Computed values

Hf4GaN2 in P63/mmc, (10-11) surface; r²SCAN; surface formation energy 2.01 J m-2
La3Pt4Zn7 in Immm, (001) surface; r²SCAN; surface formation energy 1.00 J m-2
Ta2MgN4 in Cmcm, (0 0 1) surface; r²SCAN (remark: may be polar); surface formation energy 1.75 J m-2
Ir2ThSi2 in P4/nmm, (1 1 2) surface; r²SCAN; surface formation energy 1.72 J m-2
Hf6CN in P-31c, (2-1-12) surface; r²SCAN; surface formation energy 2.13 J m-2
Ir4YCa in F-43m, (1 1 1) surface; r2SCAN+rVV10; surface formation energy 2.20 J m-2
Zn3LuN3 in P63/mmc, (0001) surface; r²SCAN (remark: may be polar); surface formation energy 1.51 J m-2
GaY3N in Pm-3m, (1 1 0) surface; r²SCAN; surface formation energy 1.34 J m-2
In2TeSe in P-6m2, (10-17) surface; r²SCAN (remark: may be polar); surface formation energy 0.40 J m-2
Cu6TaO8 in I422, (101) surface; r²SCAN; surface formation energy 0.58 J m-2
Eu3H in P63/mcm, (30-31) surface; r²SCAN; surface formation energy 0.64 J m-2
Cu5Pd5Sm2 in Cmmm, (0 2 1) surface; r²SCAN; surface formation energy 1.47 J m-2